Simulation summary

SnTe in P4_2/mmc, tetragonal / r2SCAN (remark: doubtful) / avg. Fermi velocity vF: 5.934 10⁵ m/s
IrGe2 in P6/mmm, hexagonal / WC (remark: doubtful) / avg. Fermi velocity vF: 5.250 10⁵ m/s
RuPb in Pm-3m, cubic / sX-LDA / avg. Fermi velocity vF: 9.056 10⁵ m/s
BaSrPdZn in R3m, rhombohedral, on the lattice of BaSrPdAl / optB86b-vdW (remark: doubtful) / avg. Fermi velocity vF: 3.063 10⁵ m/s
SnAs in P6_3/mmc, hexagonal / PBEsol (remark: doubtful) / avg. Fermi velocity vF: 9.566 10⁵ m/s
SrGa2Bi in P4/mmm, tetragonal / LAK (remark: doubtful) / avg. Fermi velocity vF: 6.404 10⁵ m/s
Ti3Ga in Pm-3m, cubic / PBEsol (remark: doubtful) / avg. Fermi velocity vF: 2.068 10⁵ m/s
TiTaNbRh in F-43m, cubic, on the lattice of TiTaMoRh / PBEsol (remark: doubtful) / avg. Fermi velocity vF: 3.197 10⁵ m/s
WMoPt2 in Pmmm, on the lattice of WMoRh2 / HISS (remark: doubtful) / avg. Fermi velocity vF: 4.657 10⁵ m/s
AuCd in R-3m, rhombohedral / PBEsol (remark: doubtful) / avg. Fermi velocity vF: 11.82 10⁵ m/s
Ba2SrCa in F-43m, cubic / PBEsol (remark: doubtful) / avg. Fermi velocity vF: 2.055 10⁵ m/s
Ta2ZnAl in I4/mmm, on the lattice of Ta2AuAl / SCAN (remark: doubtful) / avg. Fermi velocity vF: 5.938 10⁵ m/s
InSn in P4/mmm, tetragonal / PBEsol+SOC (remark: doubtful) / avg. Fermi velocity vF: 10.43 10⁵ m/s
NiAs-type TiSe, -2% biaxial strain in the (11-20) plane / LDA (remark: doubtful) / avg. Fermi velocity vF: 2.324 10⁵ m/s
AgCu3 in Pmmm, orthorhombic / SCAN (remark: doubtful) / avg. Fermi velocity vF: 9.809 10⁵ m/s
PbP in P-3m1, trigonal / r2SCAN+rVV10 / avg. Fermi velocity vF: 8.001 10⁵ m/s
Ba3Ca in P-6m2, hexagonal / r2SCAN (remark: doubtful) / avg. Fermi velocity vF: 2.073 10⁵ m/s
Nb2MoZn in P4/mmm, tetragonal / r2SCAN+rVV10 (remark: doubtful) / avg. Fermi velocity vF: 4.131 10⁵ m/s
Mg2ScZn in P4mm, tetragonal / r2SCAN (remark: doubtful) / avg. Fermi velocity vF: 4.201 10⁵ m/s
MoGeO2 in R-3m, rhombohedral, -2% uniaxial strain along [11-20] / HSE06 / avg. Fermi velocity vF: 7.194 10⁵ m/s / strain energy: 4.603 meV atom⁻¹ / longitudinal stress in uniaxial tension (+) or compression (−): -4.870 GPa
NbAl in Fd-3m, cubic, on the lattice of WAl / AM05 (remark: doubtful) / avg. Fermi velocity vF: 4.090 10⁵ m/s
In2SbSe in P4/mmm / TM (remark: doubtful) / avg. Fermi velocity vF: 9.801 10⁵ m/s
Sc2RuIn in P4/mmm, tetragonal / LDA+SOC (remark: doubtful) / avg. Fermi velocity vF: 5.234 10⁵ m/s
ω-Ti, +2.4% uniaxial strain along [1-100] / r2SCAN / avg. Fermi velocity vF: 2.071 10⁵ m/s / strain energy: 5.329 meV atom⁻¹ / longitudinal stress in uniaxial tension (+) or compression (−): 4.152 GPa
Cu2GaSi in P4/mmm, on the lattice of Ni2GaSi / r2SCAN (remark: doubtful) / avg. Fermi velocity vF: 8.832 10⁵ m/s
Pd2InSn in P4/mmm, tetragonal / vdW-DF-cx (remark: doubtful) / avg. Fermi velocity vF: 8.053 10⁵ m/s
Ir3Li in P4/mmm, tetragonal / LDA / avg. Fermi velocity vF: 4.763 10⁵ m/s
Y2PdAg in P4/mmm, tetragonal, +2% biaxial strain in the (110) plane / optB88-vdW (remark: doubtful) / avg. Fermi velocity vF: 4.575 10⁵ m/s / strain energy: 6.076 meV atom⁻¹
AsCu3 in Pm-3m, cubic, at 3 GPa / r2SCAN (remark: doubtful) / avg. Fermi velocity vF: 9.591 10⁵ m/s
hcp Ca / PBEsol / avg. Fermi velocity vF: 3.126 10⁵ m/s / polycrystalline shear modulus in the Voigt-Reuss-Hill approximation: 9.59 GPa / Young's modulus (Voigt–Reuss–Hill average): 24.45 GPa / ΔE vs. FCC: -1.48 meV atom⁻¹ / Poisson's ratio (Voigt–Reuss–Hill average): 0.275 / polycrystalline longitudinal sound velocity: 4.349 km s⁻¹; vs measured: Ca (Fm-3m): Poisson's ratio 0.305; Ca (fcc (A1), Fm-3m): longitudinal speed of sound 4180 m/s (348 K); Ca (fcc, Fm-3m): shear modulus 7.4 GPa, Young's modulus 19.6 GPa (300 K, annealed)
LaIrZn in P-6m2, hexagonal / LAK (remark: doubtful) / avg. Fermi velocity vF: 3.840 10⁵ m/s
Y2PtIn in P4/mmm, tetragonal / HSE06 (remark: doubtful) / avg. Fermi velocity vF: 6.081 10⁵ m/s